Computed values

Mo1 Se1 Ta1 Te3, two-dimensional structure; DFT (PBEsol); mixing enthalpy ΔH_mix with respect to TaMoTe4 and TaMoSe4 in the same 2D structure 17.75 meV per atom